Simulation summary

Compound & Symmetry & System & Method & Result & lab value \\
\hline
ScSe4Y4 & No. 87 & Lu dopant on an Y site, 1 in 16 & r²SCAN+SOC & electronic DOS in a window of about ±0.4 eV centered on the Fermi energy 0.631 states/eV per atom & - \\
Al3Hf2Ni & No. 194 & - & AM05 & electronic DOS in a window of about ±0.4 eV centered on the Fermi energy 0.838 states/eV per atom & - \\
MAX-phase CGeTi2 & - & - & r²SCAN & electronic DOS in a window of about ±0.4 eV centered on the Fermi energy 0.403 states/eV per atom & - \\
NbSe6Te2W3 & No. 156 & Sb dopant on a Te site (site 1 of 2), 1 in 8 & r²SCAN & electronic DOS in a window of about ±0.4 eV centered on the Fermi energy 0.342 states/eV per atom & - \\
CoNi3 & No. 12 & - & mBEEF & electronic DOS in a window of about ±0.4 eV centered on the Fermi energy 0.955 states/eV per atom; degree of spin polarisation around E_F -70.52 %; largest local magnetic moment (spin contribution) 1.854 Bohr magnetons & CoNi3 (Fm-3m): ordered moment = 1.9 μB (for Co, neutron diffraction) \\
Rh18BiP11 & C2 & - & HISS & electronic DOS in a window of about ±0.4 eV centered on the Fermi energy 0.256 states/eV per atom & - \\
Ni3TiZn2 & No. 164 & Ag dopant on a Zn site (site 1 of 3), 1 in 12 & GGA-PBEsol & electronic DOS in a window of about ±0.4 eV centered on the Fermi energy 0.685 states/eV per atom & - \\
Au4Al & I4/m & neutral H interstitial, 25-atom cell & rMGGAC & electronic DOS in a window of about ±0.4 eV centered on the Fermi energy 0.246 states/eV per atom & - \\